DFT results

At the DFT-HSE06 level, ZrNbCGe (P-3m1, no. 164) shows a calculated band gap of 0.00 eV.